Task: estimate the HISS result for a (010)-oriented surface of Cu2HgSiSSe3 in Cm, no. 8 (film thickness 4.0 Å).
Answer: computed Eg 2.49 eV

Task: estimate the HISS result for the (11-20) surface of Mo3Ru5 in P-6m2 (5.5 Å film).
Answer: computed Eg 0.00 eV

Q: What does HSEsol+SOC give for Sc6RuP2 in P-62m, no. 189?
A: The computed Eg is 0.00 eV.

Task: estimate the DFT (LDA) result for the (010) surface of PtAu4Ag in Cmc21 (14.8 Å film).
Answer: computed Eg 0.00 eV

Q: What does DFT-HSE06 give for the (010) surface of MgCd4SeTe4 in Cm (4.5 Å film)?
A: The computed Eg is 2.90 eV.

Task: estimate the DFT-PBEsol result for a (110)-oriented surface of Ca3PbH2 in Cmcm, no. 63 (film thickness 20.8 Å) (remark: doubtful: the gap is so narrow that the bands may be crossed or inverted).
Answer: computed Eg 0.07 eV

Q: What does DD-r2SCANH give for Zn5HgS6 in P1, no. 1?
A: The computed Eg is 2.30 eV.

Task: estimate the DFT-HSE06 result for a (100)-oriented surface of CaRh2GaSi in I4mm, no. 107 (film thickness 8.2 Å).
Answer: computed Eg 0.00 eV

Task: estimate the HISS result for a (001)-oriented surface of Hf2CuSi4 in Cmcm, no. 63 (film thickness 3.6 Å).
Answer: computed Eg 0.00 eV

Task: estimate the DFT-PBEsol result for a (110)-oriented slab of Au2AgZn (around 10 angstroms thick, outermost silver swapped out for indium).
Answer: computed Eg 0.00 eV

Task: estimate the DFT-HSE06 result for a (100)-oriented surface of TiAu4 in I4/m, no. 87 (film thickness 9.7 Å).
Answer: computed Eg 0.00 eV

Task: estimate the N12-SX result for a (11-20)-oriented surface of FrPbCO3F in P-6m2, no. 187 (film thickness 5.4 Å).
Answer: computed Eg 4.99 eV

Task: estimate the DFT-PBEsol result for a (010)-oriented surface of Ba3Ag2Sn2 in C2/m, no. 12 (film thickness 4.9 Å).
Answer: computed Eg 0.00 eV

Q: What does DFT-r2SCAN give for the (110) surface of VCo2Ga in Fm-3m (8.0 Å film) (remark: doubtful)?
A: The computed Eg is 0.00 eV.

Task: estimate the DFT-r2SCAN result for the (11-20) surface of K4BeP2 in R-3m (11.0 Å film).
Answer: computed Eg 0.96 eV

Task: estimate the HISS result for a (100)-oriented surface of rubidium trichlorostannate in P2_1/m, no. 11 (film thickness 10.9 Å).
Answer: computed Eg 4.50 eV

Q: What does HISS give for a two-dimensional crystal of ordered TaWS3.5Se0.5 in Cm, no. 8 (1L nanosheet)?
A: The computed Eg is 0.56 eV.

Q: What does DFT-PBEsol give for Ga2AlAsS3 in Cm, no. 8?
A: The computed Eg is 1.02 eV.

Q: What does DFT-HSE06 give for the (100) surface of LaFeSn3 in I4mm (9.3 Å film)?
A: The computed Eg is 0.00 eV.

Q: What does DFT-HSE06 give for the (001) surface of Ti3Rh in Cmcm (13.1 Å film)?
A: The computed Eg is 0.00 eV.

Q: What does DFT-PBEsol give for a (11-20)-oriented surface of ordered LaTe0.75S0.25 in R-3m, no. 166 (film thickness 10.9 Å)?
A: The computed Eg is 0.00 eV.

Task: estimate the DFT (LDA) result for the (100) surface of Co2NiAl in I-4m2 (5.4 Å film).
Answer: computed Eg 0.00 eV

Q: What does vdW-DF2 give for a (11-20)-oriented surface of ordered MnCoSi0.5Ge0.5 in P-6m2, no. 187 (film thickness 6.0 Å)?
A: The computed Eg is 0.00 eV.

Task: estimate the DFT-HSE06 result for a (100)-oriented surface of Ba3Al2GeSi in Imm2, no. 44 (film thickness 10.7 Å).
Answer: computed Eg 0.00 eV